Computed values

TASK gives Cs<sub>2</sub>KAlH<sub>6</sub> (#225) a calculated E<sub>g</sub> (direct) of 5.496 eV. DFT (r2SCAN) gives MnRh<sub>2</sub>Ga (#225) (+1.5% [001] uniaxial strain) a near-Fermi-level density of states (DOS, window half-width ≈ 0.2 eV) of 0.575 states/eV per atom, an avg. Fermi velocity v<sub>F</sub> of 3.259 10⁵ m/s, an electron spin polarization in an energy window around E<sub>F</sub> of 61.25 %, a maximum local spin moment of 3.864 μB, an E(ε) − E(0) of 1.642 meV per atom and a σ (uniaxial, tension positive) of 2.600 GPa. mBEEF predicts that ordered Mg<sub>0.2</sub>Zn<sub>0.8</sub>Se (#160) has a calculated VBM–CBM gap of 2.20 eV. hybrid DFT (HSE06) gives TaRhPt (#44) (remark: doubtful: it relaxed to a cell whose proportions differ from the given one's by over 8%; without LO-TO splitting) a highest optical phonon frequency at Γ of 208 cm⁻¹. BLYP predicts that LaAuPd<sub>2</sub> (#160) (remark: doubtful: it includes the strain energy of another functional's geometry) has a heat of formation of -0.68 eV/atom. PET-OMAD-S (machine-learned potential) predicts that W4Si3Ge5 (Imm2) (at 10 GPa) has a lowest zone-center optical phonon frequency (negative if imaginary) of 144.5 cm⁻¹. DFT (PBEsol) gives MgLa2HfO6 (R3) a mass density of 7.398 g/cm³, a mean NN distance of 2.119 Å, an a-axis lattice constant of 5.709 Å, a unit cell dimension c of 13.76 Å and a ⟨d<sub>NN</sub>⟩ (La site, 6-fold coordination) of 2.533 Å. DFT (r2SCAN) gives Sr<sub>2</sub>ScTaO<sub>6</sub> (#148) a lowest zone-center optical phonon frequency (negative if imaginary) of -28.88 cm⁻¹, a ⟨ε<sub>∞</sub>⟩ of 4.292, a long-wavelength refractive index n<sub>∞</sub> averaged over polarisation directions of 2.072 and a linear birefringence (e-ray index minus o-ray index) of -0.019. DFT (PBEsol) gives YTiNO<sub>2</sub> (#24) a mean atomic volume of 11.3 Å³/atom. DFT (PBEsol) gives ZnY<sub>3</sub>N (#47) a heat of formation of -0.78 eV/atom. DFT (LDA) predicts that Sr5CaSn2O2 (I4/mmm) has a transverse elastic wave velocity in the polycrystal of 2.939 km s⁻¹ and a Θ<sub>D</sub> (elastic) of 331.8 K. DFT (r2SCAN) gives ZnCN2 (R-3m) (-1.6% biaxial strain in the (11-20) plane) an E(ε) − E(0) of 5.144 meV per atom and a ⟨σ<sub>∥</sub>⟩ (tension positive) of -4.888 GPa. hybrid DFT (HSE06) gives Mg<sub>2</sub>LaPd<sub>2</sub> (#139) a calculated VBM–CBM gap of 0.00 eV. DFT (PBEsol) gives HfMoB4 (P6/mmm) (remark: without LO-TO splitting) a highest optical phonon frequency at Γ of 809 cm⁻¹. optPBE-vdW gives MgScPtZn (#216) a calculated VBM–CBM gap of 0.00 eV. DFT (r2SCAN) predicts that copper germanium telluride (#44) (under biaxial strain of -2% in the (010) plane) has a longest Cu–X distance (X = first-shell neighbor) of 2.552 Å and an out-of-plane strain normal to (010) of 1.484 %.